C16H16N2O in P21, no. 4; r2SCAN+rVV10; number of electrons in occupied 2p states per N atom 3.8; N 2p-band center vs. VBM (occupied states) -4.21 eV